First-principles data

At the r2SCAN meta-GGA level, amorphous WSi2 (without spin, neighbours within 0.45 Å of the summed covalent radii) (remark: a learned potential made the glass) shows an average Si-Si CN of 2.56, a mean number of W neighbours of Si of 4.14, a mean number of Si neighbours of W of 8.28 and an average W-W CN of 4.24.